DFT results

DFT (PBEsol) run on ZnCuS2O8 (C2/m, monoclinic), biaxial ε∥ = +2.25%, (001) plane finished: magnetization M = 0.08 μB per atom
mBEEF run on Pd6NiAu (P4/mmm), spins ferromagnetic (remark: doubtful) finished: magnetization M = 0.38 μB per atom